Calculated properties

- As2 Ga5 In1 P4 (space group Cm), V_Ga⁰ center (site 3 of 5), relative to the pure elements, supercell of 36 atoms: GAM (remark: doubtful: it includes the strain energy of another functional's geometry) formation energy 3.43 eV
- Hf4BC3 (space group Pm-3m), neutral Hf vacancy (next to 2 B and 4 C), 32-atom cell, from the pure elements: rev-vdW-DF2 (remark: doubtful: it includes the strain energy of another functional's geometry) formation energy 9.11 eV
- B3 W2 (space group Imm2), V_W⁰ center (8-fold site), B-rich limit, 25-atom supercell: r2SCAN formation energy 2.79 eV
- CaY2Cu2Al7 (space group C2/m), neutral C interstitial, 36-atom cell, from the pure elements: r2SCAN formation energy 1.53 eV
- C1 Se5 Y6 (space group C2/m), Se_i⁰ center, relative to the pure elements, supercell of 36 atoms: PBEsol formation energy 1.46 eV
- Cr4 Ga1 Nb1 (space group F-43m), V_Nb⁰ center, relative to the pure elements, supercell of 24 atoms: PBEsol formation energy 4.90 eV
- SrYAgSe3 (space group C2/m), neutral Se-on-Ag antisite, 36-atom cell, from the pure elements: r²SCAN+D3(BJ) formation energy 1.37 eV
- Au6 Cu1 (space group P4/mmm), V_Au⁰ center (10-fold site), Cu-rich limit, 28-atom supercell: PET-OMat-S (machine-learned potential) formation energy 0.80 eV
- SrCa2CuF8 (space group P-1), neutral H interstitial, 36-atom cell, from the pure elements: PBEsol formation energy -0.57 eV
- In2TeS (space group Pmn21), neutral S-on-In antisite (next to 1 In, 1 S and 2 Te), 32-atom cell, from the pure elements: PBEsol formation energy 1.73 eV
- Sb1 Zr2 (space group I4/mmm), V_Zr⁰ center (5-fold site), Zr-rich limit, 30-atom supercell: LDA (remark: doubtful: it includes the strain energy of another functional's geometry) formation energy 2.19 eV
- Cr3 Ga1 Se8 Zn2 (space group R-3m), Ga_i⁰ center, relative to the pure elements, supercell of 28 atoms: LDA (remark: not the ground state; doubtful: it includes the strain energy of another functional's geometry) formation energy 1.01 eV
- Cd1 S4 Se2 Zn5 (space group Pm), S_Se⁰ center (site 1 of 2), relative to the pure elements, supercell of 24 atoms: LAK (remark: doubtful: it includes the strain energy of another functional's geometry) formation energy -0.44 eV
- Ca3 O4 Zn1 (space group Cmmm), V_Zn⁰ center, relative to the pure elements, supercell of 32 atoms: HSE06 (remark: doubtful: it includes the strain energy of another functional's geometry) formation energy 5.94 eV
- Tl2Fe3S4 (space group C2/m), neutral Tl vacancy, 36-atom cell, from the pure elements: SevenNet-l3i5 (machine-learned potential) formation energy 0.03 eV
- In3 Mg5 Sr2 (space group P-4m2), In_Sr⁰ center, relative to the pure elements, supercell of 30 atoms: r²SCAN+SOC (remark: doubtful: it includes the strain energy of another functional's geometry) formation energy 1.48 eV
- In4AlN5 (space group Cm), neutral N vacancy (site 4 of 5), 30-atom cell, from the pure elements: HSE06 (remark: doubtful: it includes the strain energy of another functional's geometry) formation energy 1.73 eV
- Al2 Ba1 Pt2 (space group P4/nmm), Al_Pt⁰ center (5-fold site), relative to the pure elements, supercell of 30 atoms: r2SCAN formation energy 2.07 eV
- Al4 As3 In1 Sb2 (space group Cm), As_Al⁰ center (next to 2 As and 2 Sb), relative to the pure elements, supercell of 30 atoms: MACE-MPA-0 (machine-learned potential) formation energy 1.42 eV
- Au1 Ga2 Mn1 Rh4 (space group P4/mmm), V_Au⁰ center, relative to the pure elements, supercell of 32 atoms: PBEsol formation energy 1.48 eV
- Ru5 Si3 (space group P6_3/mcm), V_Si⁰ center, Si-rich limit, 32-atom supercell: PET-MAD-S 1.6 (machine-learned potential) formation energy 2.93 eV
- In1 Pd6 Sb1 (space group P4/mmm), V_Pd⁰ center (site 2 of 2), relative to the pure elements, supercell of 32 atoms: HSE06 (remark: doubtful: it includes the strain energy of another functional's geometry) formation energy 1.38 eV
- C8 Mo1 Si3 Ta4 (space group P3m1), V_C⁰ center (site 1 of 8), relative to the pure elements, supercell of 48 atoms: PET-OMat-S (machine-learned potential) formation energy 1.65 eV
- As1 S2 Y3 (space group Immm), B_i⁰ center, relative to the pure elements, supercell of 30 atoms: HSE06 (remark: doubtful: it includes the strain energy of another functional's geometry) formation energy 2.95 eV